Computed values

Cu3SbS4 (Pmn21), I substituting for S (site 3 of 3), 1 in 16 | HSE06 | DOS within ~0.4 eV of E_F 0.104 states/eV per atom
ZrTaHf (P3m1) | vdW-DF2 | DOS within ~0.4 eV of E_F 1.333 states/eV per atom
Ir5Co4 (I4/mmm) | PBEsol (remark: not the ground state) | DOS within ~0.4 eV of E_F 1.378 states/eV per atom | spin polarization around the Fermi energy -1.43 % | maximum spin magnetic moment on a single atom 1.345 Bohr magnetons
CuPd₃SrB (P6/mmm) | PBEsol | DOS within ~0.4 eV of E_F 0.283 states/eV per atom
V3Cr5 (P4/mmm), neutral Cr vacancy (next to 8 V), 32-atom cell | r2SCAN | DOS within ~0.4 eV of E_F 0.756 states/eV per atom
BiPd₂ (Cmc2₁) | r2SCAN+SOC | DOS within ~0.4 eV of E_F 0.353 states/eV per atom
SrAuSi (P-3m1) | PBEsol | DOS within ~0.4 eV of E_F 0.630 states/eV per atom
CoTi (Pnma) | PBEsol | DOS within ~0.4 eV of E_F 0.850 states/eV per atom
Nb₂SSeTe₂ (P3m1), neutral Se-on-Te antisite (Se_Te) (site 1 of 2), 24-atom supercell | r2SCAN+D3(BJ) (remark: doubtful: the cells may differ in a second way, such as a distortion that only some of them made, so their differences needn't come from the stated change) | DOS within ~0.4 eV of E_F 0.596 states/eV per atom
BaMg2Ag4 (I4/mmm), neutral H interstitial, 28-atom cell | PBEsol | DOS within ~0.4 eV of E_F 0.375 states/eV per atom
Sn₂Ga₃Co₅ (P2₁/m) | LDA | DOS within ~0.4 eV of E_F 1.108 states/eV per atom
tetra-auricupride (CuAu), Pt dopant on a Cu site (Pt_Cu), 1 out of 16 | r2SCAN | DOS within ~0.4 eV of E_F 0.282 states/eV per atom
MoZr₂HfN₄ (P3m1), neutral Zr-on-Hf antisite (Zr_Hf), 32-atom supercell | r2SCAN | DOS within ~0.4 eV of E_F 0.502 states/eV per atom
Ru₆CaP₄ (P-6m2), neutral Ru vacancy (V_Ru) (4-fold site), 33-atom supercell | r2SCAN (remark: doubtful: the average over energy may be far from the value at the Fermi level itself, and can even change the other way) | DOS within ~0.4 eV of E_F 0.521 states/eV per atom
GaInCo₄Fe₂ (P4/mmm) | LDA | DOS within ~0.4 eV of E_F 0.831 states/eV per atom | spin polarization around the Fermi energy -42.42 % | maximum spin magnetic moment on a single atom 2.759 Bohr magnetons
PtCo₅TaTi (Pmm2) | PBEsol | DOS within ~0.4 eV of E_F 1.066 states/eV per atom